First-principles data

HfZnO3 in R-3, #148, with the lattice vectors of ZnTiO3 | HSE06 hybrid DFT | calculated minimum direct band gap: 5.778 eV
AuLaS2 in Pnnm, #58 | DD-RSH-CAM | calculated minimum direct band gap: 2.790 eV
HgKNO3Cl2 in P63/mmc, #194 | r2SCAN meta-GGA | calculated minimum direct band gap: 3.745 eV
scheelite-type barium tungsten oxide, uniaxial strain ∥ [001]: -3.6% | TPSS | calculated minimum direct band gap: 4.927 eV
SrGe3Te4 in Pm, #6 | evGW0@r2SCAN | calculated minimum direct band gap: 0.872 eV | median optical transition energy E_med: 2.741 eV
C7H6N2 in P21, #4, under 1.5 GPa | sX-LDA | calculated minimum direct band gap: 4.022 eV
ScRbS2 in P63/mmc, #194, with the lattice vectors of CsScS2 | DFT-LDA | calculated minimum direct band gap: 2.050 eV
LuY3Ca2O8 in Cm, #8 | HSE06 hybrid DFT | calculated minimum direct band gap: 4.835 eV
NaCs2NF6 in Fm-3m, #225 | GW (G0W0 from PBE) | calculated minimum direct band gap: 5.524 eV
AgCuY2Se4 in Pm, #6, biaxially strained by -1.2% in the (001) plane | HSE06 hybrid DFT | calculated minimum direct band gap: 2.416 eV
Ta2Mg2SrO8 in R3m, #160, with the lattice vectors of SrMg2V2O8 | r2SCAN-L | calculated minimum direct band gap: 3.727 eV
Cd3Sn3SSe5 in P3m1, #156 | HSE12s | calculated minimum direct band gap: 1.199 eV
Sc2Ge2S7 in C2/m, #12 | HSE06 hybrid DFT | calculated minimum direct band gap: 1.989 eV
Zn2HgBeTe2Se2 in P1, #1 | DD-RSH-CAM | calculated minimum direct band gap: 2.158 eV
ZrSrN2 in I-42d, #122 | r2SCANh | calculated minimum direct band gap: 3.478 eV
NaTlBr2Cl2 in Cm | B1WC | calculated minimum direct band gap: 2.859 eV
C14H14Cl2N2OZn in P-1, #2 | DFT-LDA | calculated minimum direct band gap: 1.994 eV
Bi2NaKRb4 in P-6m2, #187 | B1WC | calculated minimum direct band gap: 0.495 eV
SrTaNO2 in Pmc21, +1% uniaxial strain along [010] | HSE06 hybrid DFT | calculated minimum direct band gap: 2.361 eV | median optical transition energy E_med: 8.112 eV | energy relative to the unstrained structure: 0.924 meV per atom | uniaxial stress (tension positive): 2.384 GPa; vs expt.: unstrained SrTaNO2 (I4/mcm): optical gap 2.1 eV (powder, diffuse reflectance onset)
calcium dioxide in Pna21, #33 | r2SCAN meta-GGA | calculated minimum direct band gap: 4.099 eV
BaPtO3 in P6322 | TASK | calculated minimum direct band gap: 2.824 eV
Al4Ga3InSe8 in P3m1, #156 | HSE06+D3 | calculated minimum direct band gap: 2.170 eV
SnGe3S2TeSe in Cm, at 0.5 GPa | HSE06 hybrid DFT | calculated minimum direct band gap: 0.317 eV
cubic stannic oxide in Pa-3, #205, sheared by +3.38% between the [110] and [001] axes | TASK | calculated minimum direct band gap: 2.445 eV; vs expt.: unstrained SnO2 (P42/mnm): band gap 3.5 eV (approximate)